First-principles data

crystal  symmetry  system  functional  remark  result
AlB3N4  Imm2  at 1.5 GPa  r²SCAN+D3(BJ)  -  unit-cell parameter a 2.628 Å; lattice constant b 12.35 Å; c 4.688 Å; theoretical density 2.520 g/cm³; mean nearest-neighbor separation 1.494 Å; min. Al–1NN distance 1.652 Å
GaSBr  Pmmn  -  rev-vdW-DF2  doubtful  electron effective mass 0.64 m0